- KCu2F7 (Immm): r²SCAN mean atomic volume 13 Å3/atom
- InNa₂S₄Tl (I4̄): r²SCAN mean atomic volume 27 Å3/atom
- Na₈P₂Se (Immm): r²SCAN mean atomic volume 22 Å3/atom
- CrK₂MnO₄ (I4̄): r²SCAN+U mean atomic volume 16 Å3/atom